DFT results

| Crystal | Space group | Case | Theory | V/N [A^3/atom] |
|---|---|---|---|---|
| ScInN2 | R-3m | at 12 GPa | MACE-MPA-0 (machine-learned potential) | 11.4 |